At the PET-MAD, on structures that it relaxed and DFT didn't level, the SnHf3N2(0001) surface in No. 194 (remark: on the Hf side of (0001), with the saddle 0.42 eV below the gas) shows a barrier to splitting gaseous H2O by a learned potential, which relaxed the structures of 0.00 eV.
According to PET-MAD, on structures that it relaxed and DFT didn't, the anatase-type ZrO2(101) surface (remark: on (101), with the saddle 0.49 eV below the gas) has a barrier to splitting gaseous H2O by a learned potential, which relaxed the structures of 0.00 eV.
At the PET-MAD, on structures that it relaxed and DFT didn't level, the Al4Hg(001) surface in No. 11 (remark: on the first side of (001), next to Hg) shows a barrier to splitting gaseous H2O by a learned potential, which relaxed the structures of 1.56 eV, a barrier to splitting adsorbed H2O by a learned potential, which relaxed the structures of 1.76 eV, a transition-state energy for splitting H2O by a learned potential, which relaxed the structures of 1.56 eV and an energy of H2O's fragments side by side by a learned potential, which relaxed the structures of 1.29 eV.
At the PET-MAD, on structures that it relaxed and DFT didn't level, the TiLa2O5(100) surface in No. 14 (remark: on (100)) shows a barrier to splitting gaseous H2O by a learned potential, which relaxed the structures of 0.00 eV.